Crystal, Symmetry, Method, Energy spacing of the two uppermost valence bands [eV]
monoclinic FrLiCdO2, "C2/m, No. 12", DFT-r2SCAN, 0.00
tetragonal zinc platinocyanide (ZnPt(CN)4), "P42/mcm, No. 132", DFT-r2SCAN, 0.00
orthorhombic C8H17Cl4N3O4Sn, "Ima2, No. 46", r2SCAN+rVV10, 0.00
rhombohedral HgGeI2, "R3m, No. 160", r2SCAN+rVV10, 1.21
tetragonal Cs3Sr2Cl7, "I4/mmm, No. 139", r2SCAN+rVV10, 0.00
monoclinic LaCdB5O10, "P21/c, No. 14", DFT-r2SCAN, 0.00
orthorhombic Mg2OSe, "Pmmn, No. 59", DFT-r2SCAN, 0.30
Ca3SiH2, Cmcm, DFT-r2SCAN, 0.17
monoclinic AgIrS2, "P21/m, No. 11", DFT-r2SCAN, 0.21
BaZnGeSe4, Ama2, r2SCAN+rVV10, 0.00
monoclinic silver(I) metaphosphate (AgPO3), "P21/c, No. 14", DFT-r2SCAN, 0.00
triclinic C9H9NO2, "P-1, No. 2", r2SCAN+rVV10, 0.00
orthorhombic Mg2ScPN4, "Pmn21, No. 31", DFT-r2SCAN, 0.00
Mg2SiTe4, Pnma, r2SCAN+rVV10, 0.01
tetragonal LiCaMnH8, "I-4, No. 82", DFT-r2SCAN, 1.96
triclinic C8H9BrOS, "P-1, No. 2", r2SCAN+rVV10, 0.59